DFT-PBEsol run on a-SiO2 terminated by OH at an areal density of 4.1 nm⁻², band of the antisymmetric C-H stretch of CH3 bonded to N (mixed with the antisymmetric C-H stretch of CH3 bonded to C; the higher in wavenumber of 2 such; 2 modes per cell) at the reacting site before the step (O)2Hf(NEtMe)2* + H2O → (O)2Hf(NEtMe)(OH)* + HNEtMe (earlier: Hf(NEtMe)4 binds at O-H and loses NEtMe as HNEtMe, then the grafted group loses NEtMe as HNEtMe to another O-H), cell area 1.5 nm² (remark: one small patch, and a learned potential made the glass) finished: mean length of the stretching bonds = 1.103 Å
DFT-PBEsol run on a-InGaZnO4 terminated by OH at an areal density of 6.9 nm⁻², band of the Hf-O stretch of OH bonded to Hf and In (one mode per cell) at the reacting site before the step O-HfCl3* + H2O → O-HfCl2(OH)* + HCl (earlier: HfCl4 binds at O-H and loses Cl as HCl), cell area 1.2 nm² (remark: one small patch, and a learned potential made the glass; other bonds also changed, which the equation doesn't show) finished: mean length of the stretching bonds = 1.981 Å
r2SCAN+rVV10 run on β-phase Si3N4 (0001) surface with areal densities of 6.0 NH2/nm² and 6.0 NH/nm², band of the N-H stretch of weakly hydrogen-bonded NH bonded to two Si (one mode per cell) at the reacting site after the step Ru(chd)(CO)3 → Ru(chd)(CO)2* + CO (chd = 1,3-cyclohexadiene), cell area 1.5 nm² (remark: the product may have lower forms) finished: mean length of the stretching bonds = 1.017 Å, Cartesian force constant between the bond's two atoms (along the bond) = 39.6 eV/Å², hydrogen-bond length from H to N = 2.38 Å
rev-vdW-DF2 run on Si(100)-(2×1), with one OH and one H on each dimer, and every OH on the same side of the row, band of the Hf-O stretch of O bonded to Hf and Si (mixed with the motion of the slab's own bonds; Si-O stretch of O bonded to Hf and Si; one mode per cell) at the reacting site after the step O-H* + Hf(NEtMe)4 → O-Hf(NEtMe)3* + HNEtMe, 1.2 nm² cell (remark: the product may have lower forms) finished: mean length of the stretching bonds = 1.970 Å